Task: estimate the r²SCAN result for tetragonal lithium yttrium tetrafluoride.
Answer: C16 12.7 GPa